Calculated properties

CH3NCH2 adsorbed on the ZrAl3(110) surface, D0₂₃ structure, Al-terminated by RPBE//rev-vdW-DF2 (remark: the same calculation in rev-vdW-DF2 missed its lab check on binding energies) -> harmonic ΔG_ads at 200 °C, 10 Pa 0.70 eV, harmonic ΔG_ads at 300 °C, 10 Pa 0.98 eV, harmonic ΔG_ads at 400 °C, 10 Pa 1.26 eV